Calculated properties

| formula | space group | case | theory | remark | result |
|---|---|---|---|---|---|
| Ba3Si4P6 | #11 | interstitial H atom | HSE06 | - | E(+/0) - E_VBM 1.08 eV; E_CBM - E(+/0) 0.00 eV |
| Mg2Rh5GeB2 | P4/mbm | Rh migration by the interstitial mechanism, path: the easiest | r²SCAN on a learned potential's paths | - | activation barrier for hopping 0.23 eV |
| (10-11)-oriented InGeTe3 surface | #162 | top layer Te, then In, from the bulk band edges | r²SCAN+rVV10 | - | valence band maximum below the vacuum level 5.4 eV |
| CdZnSe2 | #160 | neutral vacancy on the Cd sublattice, Cd-rich | r²SCAN+rVV10 | - | E_form 3.3 eV |
| BeSiP2 | #122 | Be on the Si site, in the growth that favours it most | r²SCAN with HSE06 band edges | further charges may be stable | formation energy for EF in the middle of the band gap 1.15 eV |
| (001)-oriented Cs3MnO3 surface | #2 | top layer O, then Cs | r²SCAN+U | The ionisation energy lies outside the usual range, so it may be wrong | direction-averaged surface stress (tensile positive) 0.4 N/m |
| (100)-oriented Sr2NiTeO6 surface | #225 | top layer half a layer of Sr2O2, then NiTeO4, Sr2O2 and NiTeO4 | r²SCAN+U | - | outward relaxation of surface O atoms relative to the slab center 0.06 angstrom; outward relaxation of surface Sr atoms relative to the slab center -0.34 angstrom |
| (001)-oriented SrV(PO4)2 surface | #12 | top layer half a layer of Sr, then O | r²SCAN+U | - | on-site magnetic moment μ of the outermost V atoms 0.79 μ_B |
| (011)-oriented VCr2Ga surface | #40 | top layer Cr, then Cr2Ga | r2SCAN | - | workfunction 3.7 eV |
| MgO (magnesium monoxide) | - | B incorporated on the Mg sublattice paired with Ga incorporated on the Mg sublattice | HSE06 | B_Mg–Ga_Mg(-2) has rearranged away from the named sites; B_Mg–Ga_Mg(-3) has rearranged away from the named sites; the host may rearrange around B_Mg–Ga_Mg(-3); some electrons of B_Mg–Ga_Mg(-3) may be the host's own | E(2-/3-) - E_VBM 6.41 eV; E_CBM - E(2-/3-) 0.13 eV |
| (130)-oriented BaYCuSe3 surface | #63 | top layer Cu, then Ba, from the bulk band edges | HSE06 | - | valence band maximum below the vacuum level 4.5 eV |
| rock-salt SrO | Fm-3m | Y on Sr's site | r²SCAN with HSE06 band edges | - | E_CBM - E(+/0) 0.02 eV |